bare Ru(0001), reaction Co(CO)3(NO) → Co(CO)2(NO)* + CO* at a full inhibitor layer of (dimethylamino)trimethylsilane (bound by SiMe3(NMe2) → SiC5H14N* + ½ H2; 1.9 per nm²), less one molecule per cell,, 1.57 nm² cell, gas at 10 Pa | transition-state theory on optB88-vdW//r2SCAN+rVV10 (remark: not checked against measurements; an unconfirmed saddle; with estimated vibrations) | log10 of the net rate per site in s⁻¹, ignoring competing reactions (150 °C) 4.1 | log10 of the net rate per site in s⁻¹, ignoring competing reactions (250 °C) 3.8 | log10 of the net rate per site in s⁻¹, ignoring competing reactions (350 °C) 3.4
clean TiN(100), reaction Ru(tmm)(CO)3 → Ru(tmm)(CO)2* + CO* (Ru(tmm)(CO)3 = tricarbonyl(trimethylenemethane)ruthenium) at a full inhibitor layer of acetone (bound by acetone → C3H5O* + ½ H2; 3.4 per nm²), cell footprint 1.78 nm², gas pressure set to 10 Pa | transition-state theory on rev-vdW-DF2//r2SCAN+rVV10 (remark: not checked against measurements; from a constrained structure, not a true saddle; its electronic state is in doubt; other bonds change too; the product can fall back, so it assumes a further step that takes 1 s; with estimated vibrations) | log10 of the net rate per site in s⁻¹, ignoring competing reactions (150 °C) -21.0 | log10 of the net rate per site in s⁻¹, ignoring competing reactions (250 °C) -19.6 | log10 of the net rate per site in s⁻¹, ignoring competing reactions (350 °C) -18.6
a-SiO₂ with a surface OH coverage of 4.1 per nm², reaction O-[C5H10F3Si]* + MoO2Cl2 → O-MoOCl2(O[C5H10F3Si])* at a full inhibitor layer of (dimethylamino)dimethyl(3,3,3-trifluoropropyl)silane (bound by SiMe2(C2H4CF3)(NMe2) + H* → SiC5H10F3* + C2H7N; 2.1 per nm²), less one molecule per cell,, cell footprint 1.45 nm², gas pressure set to 10 Pa | transition-state theory on HSE06-D3(BJ)//r2SCAN+rVV10 (remark: not checked against measurements; one patch of a glass that a learned potential made; the product can fall back, so it assumes a further step that takes 1 s; the slab has a lower form; with estimated vibrations) | log10 of the net rate per site in s⁻¹, ignoring competing reactions (250 °C) -10.1 | log10 of the net rate per site in s⁻¹, ignoring competing reactions (400 °C) -9.7 | log10 of the net rate per site in s⁻¹, ignoring competing reactions (550 °C) -10.6
aminated monoclinic HfO₂(001) with 3.8 × 10¹⁴ cm⁻² bridging NH₂ and 3.8 × 10¹⁴ cm⁻² bridging OH, reaction Mo(CO)6 → MoC6O6* (in which its C bonds to the surface's O), cell footprint 1.06 nm², gas pressure set to 10 Pa | transition-state theory on HSE06-D3(BJ)//r2SCAN+rVV10 (remark: r2SCAN+rVV10 missed its lab check on sticking probabilities; the product can fall back, so it assumes a further step that takes 1 s; the slab has a lower form; with estimated vibrations) | log10 of the net rate per site in s⁻¹, ignoring competing reactions (150 °C) -9.4 | log10 of the net rate per site in s⁻¹, ignoring competing reactions (250 °C) -10.4 | log10 of the net rate per site in s⁻¹, ignoring competing reactions (350 °C) -11.1 | log10 of the net rate per site in s⁻¹, ignoring competing reactions (450 °C) -11.5
W (110), bare, reaction PC4H11O3* → PC4H10O2* + HO* at a full inhibitor layer of butylphosphonic acid (bound by BuPO3H2 → PC4H10O3* + ½ H2; 5.4 per nm²), cell footprint 1.48 nm² | transition-state theory on r2SCAN+rVV10 (remark: this method missed its lab check on layers' densities and losses; an unconfirmed saddle; faster ways of decomposing weren't searched; other bonds change too; the initial surface has a lower form; the product can fall back, so it assumes a further step that takes 1 s; the products may lie far above their lowest places; with estimated vibrations) | log10 of the net rate per site in s⁻¹, ignoring competing reactions (150 °C) 0.7 | log10 of the net rate per site in s⁻¹, ignoring competing reactions (250 °C) 0.6 | log10 of the net rate per site in s⁻¹, ignoring competing reactions (350 °C) 0.5 | log10 of the net rate per site in s⁻¹, ignoring competing reactions (450 °C) 0.4
bare Cu(111), reaction Ru(PhEt)(Et-chd) → Ru(PhEt)* + Et-chd* (Ru(PhEt)(Et-chd) = (1-ethyl-1,4-cyclohexadiene)(ethylbenzene)ruthenium) at a full inhibitor layer of butanethiol (bound by BuSH → C4H9S* + ½ H2; 6.1 per nm²), less one molecule per cell,, 1.48 nm² cell, gas at 10 Pa | transition-state theory on optB88-vdW//r2SCAN+rVV10 (remark: not checked against measurements; a surface atom is drawn up, over an unknown barrier; from a constrained structure, not a true saddle; its electronic state is in doubt; the final products' energy is unknown; the inhibitors move aside, over an unknown barrier; with estimated vibrations) | log10 of the net rate per site in s⁻¹, ignoring competing reactions (150 °C) -33.1 | log10 of the net rate per site in s⁻¹, ignoring competing reactions (250 °C) -26.7 | log10 of the net rate per site in s⁻¹, ignoring competing reactions (350 °C) -22.3